Calculated properties

monoclinic CuH₂O₆PbS in #11 by r2SCAN+U+rVV10 => absolute difference between majority- and minority-spin VBM energies 0.95 eV, energy of the other spin channel's band edge above the conduction band minimum 1.50 eV
triclinic AmH₆O₁₆S₄ in #2 by r2SCAN+rVV10 => absolute difference between majority- and minority-spin VBM energies 5.39 eV, energy of the other spin channel's band edge above the conduction band minimum 0.22 eV
triclinic C₁₀H₁₀Br₂Cl₄CoN₂ in #2 by r2SCAN+rVV10 => absolute difference between majority- and minority-spin VBM energies 0.97 eV, energy of the other spin channel's band edge above the conduction band minimum 0.02 eV
RbK2NpBr6 in P21/c by r2SCAN+U => absolute difference between majority- and minority-spin VBM energies 1.58 eV, energy of the other spin channel's band edge above the conduction band minimum 0.76 eV
CsKReF6 in P-31c by DFT (r2SCAN) => absolute difference between majority- and minority-spin VBM energies 3.83 eV, energy of the other spin channel's band edge above the conduction band minimum 0.89 eV
monoclinic CsK₂Np₃S₈ in #7 by r2SCAN+rVV10 => absolute difference between majority- and minority-spin VBM energies 0.62 eV, energy of the other spin channel's band edge above the conduction band minimum 1.03 eV
SrEu(CN2)Br2 in Cm by DFT (r2SCAN) => absolute difference between majority- and minority-spin VBM energies 3.26 eV, energy of the other spin channel's band edge above the conduction band minimum 0.19 eV
monoclinic CrO₄W in #14 by r2SCAN+U => absolute difference between majority- and minority-spin VBM energies 1.57 eV, energy of the other spin channel's band edge above the conduction band minimum 0.91 eV
LiPuO3 in Pnma by r2SCAN+U => absolute difference between majority- and minority-spin VBM energies 1.19 eV, energy of the other spin channel's band edge above the conduction band minimum 1.01 eV
orthorhombic Cs₂S₃V in #63 by r2SCAN+rVV10 => absolute difference between majority- and minority-spin VBM energies 0.51 eV, energy of the other spin channel's band edge above the conduction band minimum 0.38 eV
orthorhombic CeO₁₄P₅ in #53 by r2SCAN+U => absolute difference between majority- and minority-spin VBM energies 2.91 eV, energy of the other spin channel's band edge above the conduction band minimum 0.87 eV
rhombohedral CeCl₆CsLi₂ in #148 by r2SCAN+U => absolute difference between majority- and minority-spin VBM energies 2.25 eV, energy of the other spin channel's band edge above the conduction band minimum 0.82 eV